[DFT-PBEsol] tetragonal NbRh [P4/mmm], substitutional Pt on the Rh site (Pt(Rh)), 1 in 16: ΔE_sub = -0.6 eV
[PET-OMAD-S (machine-learned potential)] monoclinic BaNb6ZnO9 [Cm], close pair: pair binding energy (negative = bound) = -0.004 eV
[DFT-r2SCAN] RuIr [P-6m2], (11-20) surface, 6.8 Å film: surface energy γ = 3.4 J/m2
[rMS-RPBEl] tetragonal LaCuCoP2(100) [I-4m2], 5.9 Å film: net spin moment = 0.1 μB per atom
[MS-B86bl] orthorhombic TaW3Mo8(001) [Immm], 4.7 Å film (remark: doubtful: it includes the strain energy of another functional's geometry): surface energy γ = 3.7 J/m2
[DFT-PBEsol] AuAg3 [Cmcm], (001) surface, 9.4 Å film: electron work function = 4.6 eV
[DFT-r2SCAN] tetragonal DyAgTe2 [P-421m]: D(E) averaged from about 0.2 eV below to about 0.2 eV above E_F = 0.758 states/eV per atom, degree of spin polarisation around E_F = -72.68 %, largest atomic spin magnetic moment = 4.809 μB
[DFT-r2SCAN] hexagonal TiNb2C(10-10) [P63/mmc], 10.6 Å film: electron work function = 3.4 eV